Simulation summary

ordered Hf<sub>0.5</sub>Zr<sub>0.5</sub>Al (Amm2) was studied in DFT (PBEsol), where its energy of formation equals -0.44 eV/atom.

Within SevenNet-l3i5 (machine-learned potential), SbTlF<sub>6</sub> (R-3) is found to have an energy of formation of -2.35 eV/atom.

Within DFT (r2SCAN), Sn<sub>2</sub>Mg<sub>3</sub>Se<sub>5</sub> (R-3m) is found to have an energy of formation of -0.99 eV/atom.

Within DFT (r2SCAN), Cu<sub>2</sub>BaP<sub>4</sub> (I4/mmm) is found to have an energy of formation of -0.54 eV/atom.

ordered In<sub>0.4</sub>Al<sub>0.6</sub>P (R-3m) was studied in DFT (r2SCAN), where its energy of formation equals -0.24 eV/atom.

CrAu3 (Pm-3m) was studied in RPA@PBEsol (remark: doubtful: it includes the strain energy of another functional's geometry), where its energy of formation equals 0.02 eV/atom.

Within DFT (r2SCAN), ordered AlAs<sub>0.25</sub>Sb<sub>0.75</sub> (Pmm2) is found to have an energy of formation of -0.34 eV/atom.

LuYKF<sub>7</sub> (Amm2) was studied in DFT (PBEsol), where its energy of formation equals -3.85 eV/atom.

Within PET-MAD-S 1.6 (machine-learned potential), In<sub>2</sub>LaRbI<sub>6</sub> (R3) is found to have an energy of formation of -1.38 eV/atom.

Within hybrid DFT (HSE06), YMgLaAg (F-43m) (remark: doubtful: it includes the strain energy of another functional's geometry) is found to have an energy of formation of -0.17 eV/atom.

Al<sub>3</sub>PdZr<sub>2</sub> (R-3m) was studied in DFT (PBEsol), where its energy of formation equals -0.71 eV/atom.

Within DFT (r2SCAN), YScAl6 (P-6m2) is found to have an energy of formation of -0.44 eV/atom.